DFT results

| Crystal | Case | Functional | Remark | Log10 of the reaction probability per collision from the gas (300 °C, if the layer doesn't block it) |
|---|---|---|---|---|
| surface reaction SiH<sub>3</sub>Cl* → SiH<sub>2</sub>Cl* + H* on silicon-terminated NbSi<sub>2</sub>(10-12) precovered with 3.9 N(CH<sub>3</sub>)<sub>2</sub>/nm² | slab area 1.53 × 10⁻¹⁴ cm² per cell | harmonic transition-state theory on r2SCAN+rVV10//rev-vdW-DF2 | the same calculation in rev-vdW-DF2 missed its lab check on clean surfaces' barriers; the layer rearranges into a higher form than its reference, and a lower one may exist; any barrier to entering the layer is left out | -2.3 |